First-principles data

Within hybrid DFT (HSE06), Cu2HgGeTeS3 (space group Cm, no. 8) is found to have a hole Fermi surface complexity factor (HSE06) of 1.2, a HSE06 hole effective mass along the lightest direction of 0.37 m_0, a HSE06 hole effective mass along the heaviest direction of 2.13 m_0, a HSE06 minimum direct VB1–VB2 splitting near the VBM of 0.09 eV, an assured hole Fermi surface complexity factor (HSE06) of 1.1 and an assured hole density-of-states effective mass (HSE06) of 0.69 m_0.
Within hybrid DFT (HSE06), Cu2CdSnSe2S2 (space group C2, no. 5) is found to have a hole Fermi surface complexity factor (HSE06) of 1.3, a HSE06 hole effective mass along the lightest direction of 0.75 m_0, a HSE06 hole effective mass along the heaviest direction of 1.04 m_0, a HSE06 minimum direct VB1–VB2 splitting near the VBM of 0.02 eV, an assured hole Fermi surface complexity factor (HSE06) of 1.3 and an assured hole density-of-states effective mass (HSE06) of 1.03 m_0.
Within hybrid DFT (HSE06), AgGaSi3H2Cl3 (space group P-1, no. 2) is found to have a hole Fermi surface complexity factor (HSE06) of 3.7, a HSE06 hole effective mass along the lightest direction of 0.30 m_0, a HSE06 minimum direct VB1–VB2 splitting near the VBM of 0.04 eV, an assured hole Fermi surface complexity factor (HSE06) of 3.7 and an assured hole density-of-states effective mass (HSE06) of 1.27 m_0.
Within hybrid DFT (HSE06), the strontium beryllium phosphide SrBe2P2 (space group I4/mmm, no. 139) is found to have a hole Fermi surface complexity factor (HSE06) of 2.1, a HSE06 hole effective mass along the lightest direction of 0.31 m_0, a HSE06 hole effective mass along the heaviest direction of 1.68 m_0, a HSE06 minimum direct VB1–VB2 splitting near the VBM of 0.05 eV, an assured hole Fermi surface complexity factor (HSE06) of 2.1 and an assured hole density-of-states effective mass (HSE06) of 0.70 m_0.
Within hybrid DFT (HSE06), CuAlSeS (space group I212121, no. 24) is found to have a hole Fermi surface complexity factor (HSE06) of 1.0, a HSE06 hole effective mass along the lightest direction of 1.00 m_0, a HSE06 hole effective mass along the heaviest direction of 1.35 m_0, a HSE06 minimum direct VB1–VB2 splitting near the VBM of 0.06 eV, an assured hole Fermi surface complexity factor (HSE06) of 1.0 and an assured hole density-of-states effective mass (HSE06) of 1.23 m_0.
the beryllium hafnium nitride BeHfN2 (space group P3m1, no. 156) was studied in hybrid DFT (HSE06), where its hole Fermi surface complexity factor (HSE06) equals 1.1, its HSE06 hole effective mass along the lightest direction equals 0.44 m_0, its HSE06 hole effective mass along the heaviest direction equals 1.35 m_0, its HSE06 minimum direct VB1–VB2 splitting near the VBM equals 0.08 eV, its assured hole Fermi surface complexity factor (HSE06) equals 1.1 and its assured hole density-of-states effective mass (HSE06) equals 0.60 m_0.
CaAl2Si2-type BaMg2As2 (space group P-3m1) was studied in hybrid DFT (HSE06), where its hole Fermi surface complexity factor (HSE06) equals 1.1, its HSE06 hole effective mass along the lightest direction equals 0.50 m_0, its HSE06 hole effective mass along the heaviest direction equals 0.74 m_0, its HSE06 minimum direct VB1–VB2 splitting near the VBM equals 0.04 eV, its assured hole Fermi surface complexity factor (HSE06) equals 1.1 and its assured hole density-of-states effective mass (HSE06) equals 0.61 m_0.
CdBeTe2 (space group P41212) was studied in hybrid DFT (HSE06), where its hole Fermi surface complexity factor (HSE06) equals 0.8, its HSE06 hole effective mass along the lightest direction equals 0.51 m_0, its HSE06 hole effective mass along the heaviest direction equals 0.87 m_0, its HSE06 minimum direct VB1–VB2 splitting near the VBM equals 0.08 eV, its assured hole Fermi surface complexity factor (HSE06) equals 0.8 and its assured hole density-of-states effective mass (HSE06) equals 0.53 m_0.
the strontium aluminum telluride SrAl2Te4 (space group I422, no. 97) was studied in hybrid DFT (HSE06), where its hole Fermi surface complexity factor (HSE06) equals 1.5, its HSE06 hole effective mass along the lightest direction equals 0.25 m_0, its HSE06 hole effective mass along the heaviest direction equals 1.24 m_0, its HSE06 minimum direct VB1–VB2 splitting near the VBM equals 0.17 eV, its assured hole Fermi surface complexity factor (HSE06) equals 1.5 and its assured hole density-of-states effective mass (HSE06) equals 0.70 m_0.
Within hybrid DFT (HSE06), Al3AsS3 (space group Pmn21, no. 31) is found to have a hole Fermi surface complexity factor (HSE06) of 4.3, a HSE06 hole effective mass along the lightest direction of 0.16 m_0, a HSE06 minimum direct VB1–VB2 splitting near the VBM of 0.33 eV, an assured hole Fermi surface complexity factor (HSE06) of 4.3 and an assured hole density-of-states effective mass (HSE06) of 1.12 m_0.
the magnesium zinc beryllium telluride MgZnBe2Te4 (space group P21, no. 4) was studied in hybrid DFT (HSE06), where its hole Fermi surface complexity factor (HSE06) equals 0.9, its HSE06 hole effective mass along the lightest direction equals 0.38 m_0, its HSE06 hole effective mass along the heaviest direction equals 0.96 m_0, its HSE06 minimum direct VB1–VB2 splitting near the VBM equals 0.05 eV, its assured hole Fermi surface complexity factor (HSE06) equals 0.9 and its assured hole density-of-states effective mass (HSE06) equals 0.50 m_0.
Within hybrid DFT (HSE06), the magnesium zinc beryllium telluride Mg2ZnBeTe4 (space group I-4, no. 82) is found to have a hole Fermi surface complexity factor (HSE06) of 1.8, a HSE06 hole effective mass along the lightest direction of 0.62 m_0, a HSE06 hole effective mass along the heaviest direction of 0.64 m_0, a HSE06 minimum direct VB1–VB2 splitting near the VBM of 0.01 eV, an assured hole Fermi surface complexity factor (HSE06) of 1.8 and an assured hole density-of-states effective mass (HSE06) of 0.94 m_0.
Ag2GeTe2S (space group Cmc21, no. 36) was studied in hybrid DFT (HSE06), where its hole Fermi surface complexity factor (HSE06) equals 1.7, its HSE06 hole effective mass along the lightest direction equals 0.67 m_0, its HSE06 hole effective mass along the heaviest direction equals 2.52 m_0, its HSE06 minimum direct VB1–VB2 splitting near the VBM equals 0.36 eV, its assured hole Fermi surface complexity factor (HSE06) equals 1.7 and its assured hole density-of-states effective mass (HSE06) equals 1.67 m_0.
Within hybrid DFT (HSE06), the beryllium zirconium nitride Be4ZrN4 (space group Cmcm, no. 63) is found to have a hole Fermi surface complexity factor (HSE06) of 2.8, a HSE06 hole effective mass along the lightest direction of 1.11 m_0, a HSE06 hole effective mass along the heaviest direction of 1.74 m_0, a HSE06 minimum direct VB1–VB2 splitting near the VBM of 0.02 eV, an assured hole Fermi surface complexity factor (HSE06) of 1.0 and an assured hole density-of-states effective mass (HSE06) of 1.11 m_0.
Within hybrid DFT (HSE06), chalcopyrite GaAlAs2 (space group I-42d) is found to have a hole Fermi surface complexity factor (HSE06) of 2.0, a HSE06 hole effective mass along the lightest direction of 0.47 m_0, a HSE06 hole effective mass along the heaviest direction of 0.47 m_0, a HSE06 minimum direct VB1–VB2 splitting near the VBM of 0.00 eV, an assured hole Fermi surface complexity factor (HSE06) of 2.0 and an assured hole density-of-states effective mass (HSE06) of 0.74 m_0.
the magnesium cadmium zinc sulfide Mg2CdZn2S5 (space group C2, no. 5) was studied in hybrid DFT (HSE06), where its hole Fermi surface complexity factor (HSE06) equals 2.0, its HSE06 hole effective mass along the lightest direction equals 1.21 m_0, its HSE06 hole effective mass along the heaviest direction equals 1.27 m_0, its HSE06 minimum direct VB1–VB2 splitting near the VBM equals 0.01 eV, its assured hole Fermi surface complexity factor (HSE06) equals 2.0 and its assured hole density-of-states effective mass (HSE06) equals 1.98 m_0.
the aluminum selenide Al2Se3 (space group Imm2, no. 44) was studied in hybrid DFT (HSE06), where its hole Fermi surface complexity factor (HSE06) equals 2.3, its HSE06 hole effective mass along the lightest direction equals 0.36 m_0, its HSE06 hole effective mass along the heaviest direction equals 3.60 m_0, its HSE06 minimum direct VB1–VB2 splitting near the VBM equals 1.34 eV, its assured hole Fermi surface complexity factor (HSE06) equals 2.3 and its assured hole density-of-states effective mass (HSE06) equals 1.56 m_0.